Computed values

HISS run on a Si vacancy near the interface of SiO2 on Si0.75Ge0.25(001) strained to Si, 3.5 Å into the Si0.75Ge0.25 from interface 1, at a site bonded to 1 Ge + 3 Si (remark: one site in one model; a metastable level in HSE06; the defect moves or rebonds away from this site; a nearby site is lower; a lower state of another sort isn't counted; the same calculation in HSE06 missed its lab check) finished: (+2/+1) charge transition level above the VBM of Si0.75Ge0.25 = 0.07 eV
ωB97X-D3(BJ) run on gaseous WCl5(NEt2)⁺, doublet, cation of: pentachloro(diethylamido)tungsten (remark: the ion is at best metastable) finished: max. Hirshfeld spin on any one Cl atom = 0.04, NEt2 Hirshfeld spin population = 0.93
r²SCAN ΔSCF on r²SCAN+rVV10 geometries run on Ir(111) slab with a p(2×2) array of O adatoms in threefold fcc positions (¼ monolayer), Si atom (bonded to C and 3 Cl) of intact adsorbed SiMeCl3, adsorbed at an areal density of 0.98/nm² (remark: its lab check passed, but had no case like this; at best metastable, as a reacted form is lower) finished: BE(Si 2p3/2) relative to the Fermi edge with single-line experimental calibration = 102.53 eV
optB88-vdW//rev-vdW-DF2 run on reaction Al(CH3CH(CH2)CH3)(acac)* → Al(CH3CH(CH2)CH3)* + acac* on Al-terminated NiAl(100), acac: acetylacetonate (remark: the same calculation in rev-vdW-DF2 missed its lab check) finished: reaction barrier measured from the adsorbed reactant = 0.99 eV
r²SCAN+rVV10 run on (Zn, Ge) co-doped layered hexagonal GaN with 25% Zn and 25% Ge on the cation sites, layers held flat, zero external stress, random alloy modelled by one Ga24Zn12Ge12N48 SQS finished: mean net Bader charge of Ga = 1.70 e, mean net Bader charge of Zn = 1.15 e, mean net Bader charge of Ge = 2.08 e, mean net Bader charge of N = -1.66 e
rev-vdW-DF2 run on θ-TaN(0001), with a full layer of NH in the places of the next N, band of the antisymmetric Ta-N stretch of NH bonded to three Ta (mixed with the skeletal bend at NH bonded to three Ta; the higher in wavenumber of 2 such; 7 modes per cell), A_cell = 0.9 nm² (remark: such values missed their lab check in r2SCAN+rVV10; an idealized termination) finished: intensity-weighted band centre (harmonic) = 500 cm⁻¹
PBEsol on HSE06 geometries run on α-quartz silica, As substituting for Si adjacent to Sn substituting for Si (AsSi–SnSi), charge 0, spin 1/2, about C1 symmetry, nucleus: Sn with 4 O at 1.90 to 1.93 Å, part of the defect, 3.25 Å from the atom with the most spin (remark: this charge is never the stable one; the isotropic part lacks core polarization) finished: Fermi contact term of the ¹¹⁹Sn hyperfine interaction = -104 MHz, ¹¹⁹Sn dipolar hyperfine coupling T (A∥ = a_iso + 2T) = -1.64 MHz
transition-state theory with Eckart tunneling on ωB97M-V//ωB97X-D3(BJ) run on exchange reaction MoF5(g) + SiH2I2(g) → MoF4I(g) + SiH2FI(g) (remark: not checked against measurements) finished: log10 of the high-pressure-limit rate constant (cm³ molecule⁻¹ s⁻¹) at 100 °C = -17.6, log10 of the high-pressure-limit rate constant (cm³ molecule⁻¹ s⁻¹) at 200 °C = -17.2, log10 of the high-pressure-limit rate constant (cm³ molecule⁻¹ s⁻¹) at 300 °C = -16.8, log10 of the high-pressure-limit rate constant (cm³ molecule⁻¹ s⁻¹) at 400 °C = -16.6